Simulation summary

α-Ga2O3 (R-3c) with a 6.25% Ti fraction on the Ga sublattice (2.6×10²¹ cm⁻³), q = 0 dopants in a periodic supercell, undoped-host r2SCAN lattice parameters, 1 site symmetry, scalar-relativistic by HSE06 on r2SCAN geometries (remark: not checked against measurements; another form is close in energy, and other methods may prefer it) => average energy above E_V of the second-lowest minority-spin Ti d-derived level in the CB 7.88 eV, bottom of the second-lowest minority-spin Ti d level in the conduction band above the valence band edge 7.64 eV, top of the second-lowest minority-spin Ti d level in the conduction band above the valence band edge 8.53 eV, occupation of the second-lowest resonant Ti d level in the conduction band, spin-minority channel 0.0 %, Ti share of the second-lowest minority-spin Ti d level in the conduction band 57 %
β-Ga2O3 (C2/m) with Ti on 1.67% of the Ga sites (6.3×10²⁰ cm⁻³), periodic array of neutral dopants, site beside 6 O, at the undoped r2SCAN lattice, no spin-orbit coupling by r2SCAN (remark: not checked against measurements; dopant states pin the Fermi level, so the carrier count is an estimate) => average energy above E_V of the second-lowest minority-spin Ti d-derived level in the CB 5.69 eV, bottom of the second-lowest minority-spin Ti d level in the conduction band above the valence band edge 5.64 eV, top of the second-lowest minority-spin Ti d level in the conduction band above the valence band edge 5.80 eV, occupation of the second-lowest resonant Ti d level in the conduction band, spin-minority channel 0.0 %, Ti share of the second-lowest minority-spin Ti d level in the conduction band 60 %